Calculated properties

We ran r2SCAN on ilmenite potassium metaantimonate and found that its calculated density is 4.51 g cm⁻³ and its E_coh is 4.16 eV/atom.
When HfIr₂Pt in P4/mmm is calculated with PBE, the mean atomic volume is 16 Å^3/atom.
When BaLu₂ZnO₅ in P4/mbm is calculated with r2SCAN, the enthalpy of formation is -3.0 eV/atom.
When TlBSe2S in Cc is calculated with optB86b-vdW, the calculated density is 5.87 g cm⁻³ and the ΔE vs. competing phases is -6 meV per atom.
We ran r2SCAN on Sr₂NiH₄ in P2₁3 and found that its enthalpy of formation is -0.5 eV/atom.
When MgOsN2 in I-42d (no spin) is calculated with r2SCAN, the enthalpy of formation is -0.1 eV/atom.
We ran r2SCAN+rVV10 on Ba₇O₄I₆ in C2/m and found that its enthalpy of formation is -2.4 eV/atom.
We ran HSE06 on cesium tetrabromocadmate (Cs₂CdBr₄) in I4/mmm and found that its calculated smallest direct gap is 3.87 eV.
We ran r2SCAN on YMgPdGe₂ in I4̄m2 and found that its magnetic moment is 0.0 Bohr magnetons per atom.
When LuCoSi₃ in Cmmm is calculated with r2SCAN, the calculated density is 6.77 g cm⁻³, the E_coh is 5.21 eV/atom and the density of states at the Fermi level is 0.437 per eV per atom.
We ran rev-vdW-DF2 on SrAu₂Br₈ in C2/m and found that its calculated density is 5.11 g cm⁻³ and its density of states at the Fermi level is 0.294 per eV per atom.
When Na2Fe3O6 in C2/m is calculated with r2SCAN, the magnetic moment is 0.0 Bohr magnetons per atom.